DFT results

[LDA] TiVW2N2 in C2221, -3% biaxial strain in the (001) plane: density of states within about 0.4 eV of the Fermi level = 0.407 states/eV per atom, energy relative to the unstrained cell = 39.67 meV/atom, mean in-plane stress, positive in tension = -19.81 GPa
[TPSS] Li8VO6 in R-3, No. 148 (remark: doubtful): density of states within about 0.4 eV of the Fermi level = 0.204 states/eV per atom, spin polarisation near the Fermi level = 99.74 %